First-principles data

compound	system	functional	remark	¹⁷O NMR quadrupolar coupling parameter C_Q [MHz]
InGaZnO4 (amorphous, quench rate = 270 K/ps)	O atom (bonded to 1 In, 1 Ga and 2 Zn at 1.98 to 2.15 Å), defect-free, quenched sample 6	LAK on r²SCAN geometries	such values missed their lab check; a learned potential made the glass	-2.71